Computed values

Task: estimate the r2SCAN+rVV10 result for monoclinic C4H10Cu2I2N2 (C2/c, No. 15).
Answer: electrons per atom (filled shells, N 2p) 3.6, band centre from the valence band top (filled shells, N 2p) -6.31 eV, electrons per atom (filled shells, H 1s) 0.6, band centre from the valence band top (filled shells, H 1s) -6.56 eV, electrons per atom (filled shells, Cu 3d) 9.8 and band centre from the valence band top (filled shells, Cu 3d) -1.41 eV